Computed values

product complex of the gas-phase ligand exchange Sc(N(CH3)2)3 + Al(CH3)3 → Sc(N(CH3)2)2(CH3) + Al(N(CH3)2)(CH3)2, calculated as a singlet
functional: ωB97X-D3(BJ)
length of the Sc–N bond that is cleaved in the reaction: 2.18 Å
Sc–N Mayer BO (bond cleaved in the reaction): 0.50
length of the Al–C bond that is cleaved in the reaction: 4.67 Å
Al–C Mayer BO (bond cleaved in the reaction): 0.00
Sc–C separation for the bond created by the reaction: 2.21 Å
Mayer bond order of the Sc–C bond formed in the reaction: 1.05

gaseous Sc(NEtMe)2(OH)⁻, doublet, anion of: bis(ethylmethylamido)(hydroxo)scandium
functional: ωB97X-D3(BJ)
centre-to-ligand Sc–N distance: 2.049 Å
Sc-O internuclear distance: 1.946 Å
N–Sc–N interatomic angle: 108 °
θ_min(N–Sc–O): 112 °
widest N–Sc–O angle: 117 °